Calculated properties

formula	case	method	remark	apparent activation energy relative to the gas-phase reactant [eV]
the reaction Cu(dmap)2* → Cu(CH3N(CH3)CH2C(CH3)O)(dmap)* + H* on Al-terminated θ-CuAl2(001) precovered with 21.9 Cu per nm²	1.83 nm² cell, dmap: 1-dimethylamino-2-propoxide	optB88-vdW//rev-vdW-DF2	the same calculation in rev-vdW-DF2 missed its lab check on clean surfaces' barriers; the layer has a lower arrangement that the search missed; the barrier may be far too high, as the path may not begin at the reactant's lowest pose; the surface itself rearranges; the layer rearranges into a lower form than its reference; the layer is metastable	-2.97
reaction Rh(cod)(Cp)* → Rh(cyclo[CCHCHCHCH])(cod)* + H* on Rh(111) precovered with 5.1 O per nm²	1.57 nm² cell, cod: 1,5-cyclooctadiene	rev-vdW-DF2	this method missed its lab check on clean surfaces' barriers; the barrier may be too high, as the path starts above the reactants' lowest state; any barrier to entering the layer is left out	-0.90
bond scission of adsorbed MoO₂I₂ that gives MoOI₂* and O* on molybdenum (111)	-	RPBE//rev-vdW-DF2	it probably has a faster way to split	-4.77
release of N,N'-dimethylacetamidinate from adsorbed Al(Me-amd)Cl₂ as Me-amd*, leaving AlCl₂*, on Al/Ni-terminated NiAl(110)	Me-amd: N,N'-dimethylacetamidinate	RPBE//rev-vdW-DF2	-	0.66